DFT results

Calculations on Nb12Sn3Ge [Pmmm] with r²SCAN yield an absorptive part of the interband relative permittivity at 0.5 eV of 85, an absorptive part of the interband relative permittivity at 0.75 eV of 53, an absorptive part of the interband relative permittivity at 1 eV of 36, an absorptive part of the interband relative permittivity at 1.25 eV of 38, an absorptive part of the interband relative permittivity at 1.5 eV of 35 and an absorptive part of the interband relative permittivity at 2 eV of 25.

With r²SCAN, we obtain for Ga3IrCa [I4mm] an absorptive part of the interband relative permittivity at 3 eV of 6.9 and an absorptive part of the interband relative permittivity at 5 eV of 6.3.

With r²SCAN, we obtain for MgRu2Ga2 [P4/mbm] an absorptive part of the interband relative permittivity at 0.5 eV of 26, an absorptive part of the interband relative permittivity at 0.75 eV of 58, an absorptive part of the interband relative permittivity at 1 eV of 38, an absorptive part of the interband relative permittivity at 1.25 eV of 29, an absorptive part of the interband relative permittivity at 1.5 eV of 24 and an absorptive part of the interband relative permittivity at 2 eV of 14.

With r²SCAN, we obtain for Cu4NiSc [F-43m] an absorptive part of the interband relative permittivity at 3 eV of 16 and an absorptive part of the interband relative permittivity at 5 eV of 5.5.

Calculations on MgHo2Ge2 [P4/mbm] with r²SCAN yield an absorptive part of the interband relative permittivity at 0.5 eV of 16, an absorptive part of the interband relative permittivity at 0.75 eV of 20, an absorptive part of the interband relative permittivity at 1 eV of 17, an absorptive part of the interband relative permittivity at 1.25 eV of 14, an absorptive part of the interband relative permittivity at 1.5 eV of 15 and an absorptive part of the interband relative permittivity at 2 eV of 19.

Calculations on AlCo2Ge [P4/mmm] with r²SCAN yield an absorptive part of the interband relative permittivity at 0.5 eV of 16, an absorptive part of the interband relative permittivity at 0.75 eV of 12, an absorptive part of the interband relative permittivity at 1 eV of 9.5, an absorptive part of the interband relative permittivity at 1.25 eV of 8.6, an absorptive part of the interband relative permittivity at 1.5 eV of 9.6 and an absorptive part of the interband relative permittivity at 2 eV of 12.

Calculations on Y5CSe4 [I4/m] with r²SCAN yield an absorptive part of the interband relative permittivity at 3 eV of 4.0 and an absorptive part of the interband relative permittivity at 5 eV of 7.7.

With r²SCAN, we obtain for Y2NiRhAl4 [Amm2] an absorptive part of the interband relative permittivity at 0.5 eV of 68, an absorptive part of the interband relative permittivity at 0.75 eV of 32, an absorptive part of the interband relative permittivity at 1 eV of 23, an absorptive part of the interband relative permittivity at 1.25 eV of 23, an absorptive part of the interband relative permittivity at 1.5 eV of 25 and an absorptive part of the interband relative permittivity at 2 eV of 17.

With r²SCAN, we obtain for Pt2Sc2Sr [I4/mmm] an absorptive part of the interband relative permittivity at 3 eV of 6.9 and an absorptive part of the interband relative permittivity at 5 eV of 8.3.

With r²SCAN, we obtain for GaMg3 [P6_3/mmc] an absorptive part of the interband relative permittivity at 3 eV of 7.4 and an absorptive part of the interband relative permittivity at 5 eV of 1.2.

Calculations on AgOsTh2 [P2_1/m] with r²SCAN yield an absorptive part of the interband relative permittivity at 3 eV of 17 and an absorptive part of the interband relative permittivity at 5 eV of 8.9.

With r²SCAN, we obtain for Pd6GeSb [P4/mmm] an absorptive part of the interband relative permittivity at 0.5 eV of 39, an absorptive part of the interband relative permittivity at 0.75 eV of 17, an absorptive part of the interband relative permittivity at 1 eV of 22, an absorptive part of the interband relative permittivity at 1.25 eV of 29, an absorptive part of the interband relative permittivity at 1.5 eV of 51 and an absorptive part of the interband relative permittivity at 2 eV of 40.

Calculations on Pb3Mg5K2 [I4/mmm] with r²SCAN yield an absorptive part of the interband relative permittivity at 0.5 eV of 8.0, an absorptive part of the interband relative permittivity at 0.75 eV of 9.2, an absorptive part of the interband relative permittivity at 1 eV of 8.6, an absorptive part of the interband relative permittivity at 1.25 eV of 11, an absorptive part of the interband relative permittivity at 1.5 eV of 19 and an absorptive part of the interband relative permittivity at 2 eV of 26.

With r²SCAN, we obtain for Nb4SiC2As [P-6m2] an absorptive part of the interband relative permittivity at 0.5 eV of 42, an absorptive part of the interband relative permittivity at 0.75 eV of 32, an absorptive part of the interband relative permittivity at 1 eV of 40, an absorptive part of the interband relative permittivity at 1.25 eV of 33, an absorptive part of the interband relative permittivity at 1.5 eV of 30 and an absorptive part of the interband relative permittivity at 2 eV of 20.

With r²SCAN, we obtain for PtCoGe2 [Pmc2_1] an absorptive part of the interband relative permittivity at 3 eV of 16 and an absorptive part of the interband relative permittivity at 5 eV of 13.

With r²SCAN, we obtain for Al2Ga2SrBa [P4mm] an absorptive part of the interband relative permittivity at 0.5 eV of 14, an absorptive part of the interband relative permittivity at 0.75 eV of 12, an absorptive part of the interband relative permittivity at 1 eV of 16, an absorptive part of the interband relative permittivity at 1.25 eV of 21, an absorptive part of the interband relative permittivity at 1.5 eV of 22 and an absorptive part of the interband relative permittivity at 2 eV of 31.